DFT results

| compound | system | functional | average Ni–Ti bond length between deposited atoms and the substrate [Å] | average Si–Ti bond length between deposited atoms and the substrate [Å] |
|---|---|---|---|---|
| MnP-type NiSi(010) with one Ti adatom per surface cell | A = 114 Å² per surface cell | r²SCAN | 2.72 | 2.65 |